* MgCdTe2 (space group P3m1, trigonal): DFT (PBE) shear modulus (Hill average) 12.43 GPa, Young's modulus (Hill average) 33.30 GPa, elastic constant C11 52.53 GPa, elastic constant C12 28.22 GPa, elastic constant C13 22.75 GPa
* β-GaLiO2, -1.5% uniaxial strain along [010], other dimensions held: DFT (PBEsol) mean electron mass 0.40 m_e
* WGeSi (space group Cm, monoclinic): DFT (r2SCAN) (remark: doubtful: it includes the strain energy of another functional's geometry) energy of formation -0.06 eV/atom
* LaSiGeTaO8 (space group I-4m2, tetragonal): DFT (PBEsol) volume 12.3 Å³/atom
* ScLi6Pb (space group R-3m, rhombohedral): PET-OMat-S (machine-learned potential) elastic constant C44 4.97 GPa, Poisson's ratio (Hill average) 0.338, longitudinal speed of sound in a polycrystal 3.325 km/s, transverse speed of sound in a polycrystal 1.643 km/s, elastic Debye temperature 203.2 K
* AlCu3 (space group Pmmn, orthorhombic): PET-OMat-S (machine-learned potential) volume 12.4 Å³/atom
* Cu3BrI2 (space group Cm, monoclinic), Cm order: GFN1-xTB (tight binding) bulk modulus 52 GPa
* GaIn3Se4 (space group P3m1, trigonal), +1% uniaxial strain along [1-100]: PBE+D3(BJ) volume 28.4 Å³/atom